DFT results

Within r2SCAN meta-GGA, the point defect Bi_Zr in Zr₄Nb₂C₃N₃ [C2/m] (1 of 12 replaced) is found to have a length of lattice vector a of 5.677 angstrom, a unit-cell parameter b of 9.751 angstrom, a lattice parameter c of 5.656 angstrom, an average bond length at the dopant site (6 nearest neighbors) of 2.405 angstrom and a relative change in volume per atom of 1.845 %.